Calculated properties

crystal; system; theory; remark; log10 of the first-order rate constant for reaction of the adsorbed species, in s⁻¹, at 250 °C
methyl-terminated amorphous SiO₂ with residual OH (2.8 Si-CH₃ and 1.4 OH per nm²), a model of SiOCH; "reaction [C2H3O2]* + Ta(NMe2)5 → NMe2* + [C2H3O2]Ta(NMe2)4 (Ta(NMe2)5 = pentakis(dimethylamido)tantalum) at a full inhibitor layer of acetic acid (bound by AcOH + OH* → C2H3O2* + H2O; 0.7 per nm²), 1.45 nm² surface unit cell, gas-phase pressure of 10 Pa"; transition-state theory on rev-vdW-DF2//r²SCAN+rVV10; "not checked against measurements; one patch of a glass that a learned potential made; the slab may have a lower form; with estimated vibrations"; -6.5